Computed values

formula	space group	case	method	remark	result	observed
Sc2SiSe	R-3m, no. 166	-	r²SCAN	-	phonon-limited in-plane resistivity ρab at 300 K 21.04 μΩ cm; ρc (phonon-limited, 300 K) 26.05 μΩ cm; EPC constant λ 0.134; average distance an electron travels between collisions at 300 K 19.09 nm	-
Ta3W2	I4/mmm	on the lattice of Ta3Nb2	r²SCAN	-	phonon-limited in-plane resistivity ρab at 300 K 12.21 μΩ cm; ρc (phonon-limited, 300 K) 19.94 μΩ cm; EPC constant λ 0.629; average distance an electron travels between collisions at 300 K 5.950 nm	unstrained Ta0.6W0.4 (alloy, Im-3m): resistivity = 31 μΩ cm (polycrystal, powder metallurgy, read from smoothed curve)
CuMg5	P-62m, no. 189	-	r²SCAN	-	phonon-limited in-plane resistivity ρab at 300 K 6.877 μΩ cm; ρc (phonon-limited, 300 K) 5.250 μΩ cm; EPC constant λ 0.230; average distance an electron travels between collisions at 300 K 22.87 nm	-
Pt	-	+2% strain applied along the [111] axis	r²SCAN	-	phonon-limited in-plane resistivity ρab at 300 K 9.964 μΩ cm; ρc (phonon-limited, 300 K) 11.74 μΩ cm; EPC constant λ 0.716; average distance an electron travels between collisions at 300 K 4.991 nm	unstrained Pt (Fm-3m): electron–phonon coupling constant = 0.6 (empirical, from tunnelling, Tc and specific heat); unstrained Pt (cubic, Fm-3m): resistivity = 10.5 μΩ cm (293 K); unstrained Pt (face-centered cubic, Fm-3m): resistivity = 10.6 μΩ cm
Au2LaGe2	I4/mmm, no. 139	-	GGA-PBEsol	-	phonon-limited in-plane resistivity ρab at 300 K 28.46 μΩ cm; ρc (phonon-limited, 300 K) 18.49 μΩ cm; EPC constant λ 0.527; average distance an electron travels between collisions at 300 K 7.709 nm	-
YScAuAg	P4mm	-	r²SCAN	doubtful	phonon-limited in-plane resistivity ρab at 300 K 25.64 μΩ cm	-
Sr2In	I4/mmm	-	r²SCAN	-	phonon-limited in-plane resistivity ρab at 300 K 36.78 μΩ cm; ρc (phonon-limited, 300 K) 28.97 μΩ cm; EPC constant λ 0.420; average distance an electron travels between collisions at 300 K 6.683 nm	-
AlRuZr4N2	P-6m2, no. 187	-	r²SCAN	-	phonon-limited in-plane resistivity ρab at 300 K 49.66 μΩ cm; ρc (phonon-limited, 300 K) 75.95 μΩ cm; EPC constant λ 0.543; average distance an electron travels between collisions at 300 K 3.708 nm	-
Pt5Zn3	R-3m	-	r²SCAN	-	phonon-limited in-plane resistivity ρab at 300 K 8.529 μΩ cm; ρc (phonon-limited, 300 K) 30.89 μΩ cm; EPC constant λ 0.287; average distance an electron travels between collisions at 300 K 10.86 nm	-
ZnBaGeSi2	I-4m2, no. 119	-	r²SCAN	-	phonon-limited in-plane resistivity ρab at 300 K 30.10 μΩ cm; ρc (phonon-limited, 300 K) 402.7 μΩ cm; EPC constant λ 0.855; average distance an electron travels between collisions at 300 K 4.799 nm	-
GaAu2CaGe	I4mm, no. 107	with the lattice vectors of CaRh2GaGe	r²SCAN	-	phonon-limited in-plane resistivity ρab at 300 K 21.02 μΩ cm; ρc (phonon-limited, 300 K) 15.72 μΩ cm; EPC constant λ 0.543; average distance an electron travels between collisions at 300 K 6.879 nm	-
Nb2W5Ta	I4/mmm, no. 139	-	r²SCAN	-	phonon-limited in-plane resistivity ρab at 300 K 4.024 μΩ cm; ρc (phonon-limited, 300 K) 4.046 μΩ cm; EPC constant λ 0.204; average distance an electron travels between collisions at 300 K 22.22 nm	-
Ta3CN2	P-62m	-	GGA-PBEsol	-	phonon-limited in-plane resistivity ρab at 300 K 16.27 μΩ cm; ρc (phonon-limited, 300 K) 40.42 μΩ cm; EPC constant λ 0.323; average distance an electron travels between collisions at 300 K 6.271 nm	-
Ta2HfB6	P6/mmm	on the lattice of Ta2NbB6	r²SCAN	-	phonon-limited in-plane resistivity ρab at 300 K 7.519 μΩ cm; ρc (phonon-limited, 300 K) 7.264 μΩ cm; EPC constant λ 0.500; average distance an electron travels between collisions at 300 K 11.50 nm	-
HfScC2	P63/mmc, no. 194	-	r²SCAN	-	phonon-limited in-plane resistivity ρab at 300 K 40.11 μΩ cm; ρc (phonon-limited, 300 K) 14.80 μΩ cm; EPC constant λ 0.613; average distance an electron travels between collisions at 300 K 4.877 nm	-
Zn3Pd2Sc3Si	P-62m, no. 189	-	r²SCAN	-	phonon-limited in-plane resistivity ρab at 300 K 43.43 μΩ cm; ρc (phonon-limited, 300 K) 14.81 μΩ cm; EPC constant λ 0.462; average distance an electron travels between collisions at 300 K 6.098 nm	-
V2H	I41/amd, no. 141	-	GGA-PBEsol	-	phonon-limited in-plane resistivity ρab at 300 K 21.55 μΩ cm; ρc (phonon-limited, 300 K) 32.10 μΩ cm; EPC constant λ 0.620; average distance an electron travels between collisions at 300 K 3.706 nm	-
GaZr2N	P63/mmc, no. 194	with the lattice vectors of Ti2GaN	r²SCAN	-	phonon-limited in-plane resistivity ρab at 300 K 20.27 μΩ cm; ρc (phonon-limited, 300 K) 20.11 μΩ cm; EPC constant λ 0.343; average distance an electron travels between collisions at 300 K 8.889 nm	-
AlInZrHf	P4mm, no. 99	-	r²SCAN	-	phonon-limited in-plane resistivity ρab at 300 K 15.60 μΩ cm; ρc (phonon-limited, 300 K) 63.91 μΩ cm; EPC constant λ 0.391; average distance an electron travels between collisions at 300 K 6.444 nm	-
ZrHfSiP	R3m, no. 160	with the lattice vectors of HfZrAsP	GGA-PBEsol	-	phonon-limited in-plane resistivity ρab at 300 K 89.44 μΩ cm; ρc (phonon-limited, 300 K) 72.57 μΩ cm; EPC constant λ 0.762; average distance an electron travels between collisions at 300 K 2.127 nm	-
Al2NiAg3La2	P3m1, no. 156	with the lattice vectors of La2Pd3NiAl2	r²SCAN	-	phonon-limited in-plane resistivity ρab at 300 K 32.10 μΩ cm; ρc (phonon-limited, 300 K) 137.8 μΩ cm; EPC constant λ 0.683; average distance an electron travels between collisions at 300 K 3.923 nm	-
Rh2Nb	P63/mmc, no. 194	-	r²SCAN	-	phonon-limited in-plane resistivity ρab at 300 K 97.49 μΩ cm; ρc (phonon-limited, 300 K) 49.28 μΩ cm; EPC constant λ 1.065; average distance an electron travels between collisions at 300 K 1.968 nm	-
TaTiSi	P-62m	-	GGA-PBEsol	doubtful	phonon-limited in-plane resistivity ρab at 300 K 93.00 μΩ cm; ρc (phonon-limited, 300 K) 111.1 μΩ cm; EPC constant λ 0.372; average distance an electron travels between collisions at 300 K 3.073 nm	-
ordered ScTe0.5Se0.5	P-6m2, no. 187	+1.5% strain applied along the [0001] axis	GGA-PBEsol	-	phonon-limited in-plane resistivity ρab at 300 K 50.03 μΩ cm; ρc (phonon-limited, 300 K) 39.77 μΩ cm; EPC constant λ 0.334; average distance an electron travels between collisions at 300 K 4.557 nm	-